Simulation summary

| compound | space group | functional | shortest distance from Sn to another atom [Å] |
|---|---|---|---|
| SnGe | Cm | r²SCAN | 2.646 |